Simulation summary

According to r2SCAN, Ti₃Si₂N₆ in R-3m, no. 166 has a theoretical electronic band gap of 0.00 eV.

According to r2SCAN, Pb₃As₂S₈ in R-3c, no. 167 has a theoretical electronic band gap of 1.92 eV.

At the r2SCAN level, SnNaCsSi₅As₄P₂ in P2₁/m, no. 11 shows a theoretical electronic band gap of 1.61 eV.

According to HSE06, silver metaborate (AgBO₂) in Cc, no. 9 has a theoretical electronic band gap of 2.80 eV.

According to r2SCAN+rVV10, Ga₈O₁₁F₂ in C2/m, no. 12 has a theoretical electronic band gap of 2.93 eV.

At the HSE06 level, Sr₄Sb₆O₁₉ in Pn-3, no. 201 shows a theoretical electronic band gap of 4.05 eV.

According to HSE06, CaSr₂F₆ in P3₁12, no. 151 has a theoretical electronic band gap of 9.16 eV.

According to r2SCAN+rVV10, Tl2HgCdInTa3O14 in P-1 has a theoretical electronic band gap of 1.14 eV.

At the r2SCAN level, Rh₅In₄Li₂NaF₃₀ in P-3, no. 147 shows a theoretical electronic band gap of 1.44 eV.

According to HSE06, Sr₃NaSiS₃ in P-42m, no. 111 has a theoretical electronic band gap of 0.72 eV.

According to HSE06, Mg₂Sr₃As₂Se₂ in R-3m, no. 166 has a theoretical electronic band gap of 2.15 eV.

According to HSE06, InDy₃Se₆ in Pnnm, no. 58 (remark: 4f levels left out) has a theoretical electronic band gap of 1.38 eV.

At the G0W0 with spin-orbit coupling level, Be₂ZnN₂ in P-3m1, no. 164 shows a theoretical electronic band gap of 5.05 eV.

At the DD-r2SCANH with spin-orbit coupling level, Zn₁₂Mg₃GeF₃₂ in C2, no. 5 shows a theoretical electronic band gap of 7.15 eV.

According to r2SCAN+rVV10, Be₃ZnCd₄S₈ in C2, no. 5 has a theoretical electronic band gap of 2.66 eV.

At the HSE06 level, LuSiO₃ in P4₁2₁2, no. 92 shows a theoretical electronic band gap of 5.61 eV.